Calculated properties

Calculations on CuIr2B2 in I4/mmm with r2SCAN yield an electric field gradient V_zz at Ir of -0.32 ×10²¹ V/m², an EFG asymmetry (Ir) of 0.00, an absolute value of the nuclear quadrupole coupling constant of iridium of 6.25 MHz and a highest Ir NQR frequency of 3.13 MHz.
With r2SCAN, we obtain for the 197Au Mössbauer spectrum of Ta3Au in P4/mmm an Au Mössbauer ΔE_Q of -1.73 mm/s, an electric field gradient V_zz at Au of -16.3 ×10²¹ V/m² and an EFG asymmetry (Au) of 0.00.
Calculations on a vanadium-on-La antisite in LaV2O9I in Pbcm (in equilibrium with the competing phases the host would decompose into) with r2SCAN with HSE06 band edges yield a formation energy (E_F = E_g/2) of 2.83 eV.
Calculations on Ni9LaCa2 in R-3m with r2SCAN + spin-orbit coupling yield a MCA constant of -0.0068 MJ/m³ and an anisotropy energy E_ani of -0.0008 meV per magnetic atom.
Calculations on interstitial H in Cu2GaAlSe4 in I-42m with HSE06 yield a (1+/1−) CTL above the VBM of 0.77 eV and a (1+/1−) CTL below the CBM of 0.60 eV.
With r2SCAN, we obtain for Al2GaAs3 in Cc a root-mean-square displacement of Ga along one axis at 298 K of 0.090 angstrom, a root-mean-square displacement of Al along one axis at 298 K of 0.089 angstrom and a root-mean-square displacement of As along one axis at 298 K of 0.083 angstrom.
With r2SCAN, we obtain for the 197Au Mössbauer spectrum of AuPtFe2 in P4/mmm an Au Mössbauer ΔE_Q of 0.09 mm/s, an electric field gradient V_zz at Au of 0.85 ×10²¹ V/m² and an EFG asymmetry (Au) of 0.00.
Calculations on HgYTlF6 in P312 with r2SCAN yield an absolute value of the nuclear quadrupole coupling constant of mercury of 93.2 MHz and a highest Hg NQR frequency of 46.6 MHz.
With r2SCAN, we obtain for the 193Ir Mössbauer spectrum of IrCo in C2/m an Ir Mössbauer ΔE_Q of -1.05 mm/s, an electric field gradient V_zz at Ir of -6.52 ×10²¹ V/m² and an EFG asymmetry (Ir) of 0.54.
Calculations on GaMnY3S7 in P6_3 with r2SCAN + spin-orbit coupling yield an orbital magnetic moment of manganese with spins along c of 0.006 Bohr magnetons and a manganese orbital moment m_orb for S ∥ a of 0.006 Bohr magnetons.
Calculations on IrRuFe in Imm2 with r2SCAN yield an electric field gradient V_zz at Ir of -4.52 ×10²¹ V/m², an EFG asymmetry (Ir) of 0.69, an absolute value of the nuclear quadrupole coupling constant of iridium of 89.3 MHz and a highest Ir NQR frequency of 48.1 MHz.
With r2SCAN + spin-orbit coupling, we obtain for MgCoZn2 in I4/mmm a MCA constant of -0.080 MJ/m³ and an anisotropy energy E_ani of -0.028 meV per magnetic atom.